Simulation summary

## aluminum selenide (Al2Se3) (Pna2_1), -0.8% uniaxial strain along [100]
GW (G₀W₀@r²SCAN) results
calculated band-gap energy: 2.10 eV
experimental value: unstrained Al2Se3 (α): band gap = 3.1 eV

## Mg2SnS2Te (P3m1)
PET-MAD-S 1.6 (machine-learned potential) results
ΔE_f: -1.03 eV atom⁻¹

## Fe3CoPt2Ni2 (Pmmm)
DFT (PBEsol) results
magnetization M: 1.48 μB per atom

## BaAl2SnO6 (P4/mmm)
DFT-LDA results
V/N: 10.5 Å^3/atom

## Pt3Ni5Ge3Si5 (Cm)
PET-OMat-S (machine-learned potential) results
ΔE_f: -0.47 eV atom⁻¹

## Ge2C3 (Imm2), on the lattice of Si2C3
rev-vdW-DF2 results
N(E) within ~0.2 eV of E_F: 0.171 states/eV per atom

## RbAgC2N2 (R-3m)
TASK results
direction-averaged hole mass m_h (harmonic mean): 4.734 mₑ
median optical transition energy E_med: 10.57 eV

## Ta3Fe (Pm-3n)
DFT (PBEsol) results
bulk modulus B: 232 GPa

## gallium(II) sulfide (GaS) (R-3m)
r²SCAN+D3(BJ) results
direction-averaged hole mass m_h (harmonic mean): 0.459 mₑ

## Mg5HgS4Se2 (P3m1), -4.5% biaxial strain in the (11-20) plane
LAK results
direction-averaged hole mass m_h (harmonic mean): 0.619 mₑ
median optical transition energy E_med: 7.224 eV

## C14H8S2 (P2_1/c)
HSE12 results
conduction-band effective mass: 1.92 mₑ

## VPt3 (Pm-3m)
v2-sregTM results
magnetization M: 0.32 μB per atom
experimental value: saturation moment per atom = 0.0253 μB (Cu3Au type, atomically ordered)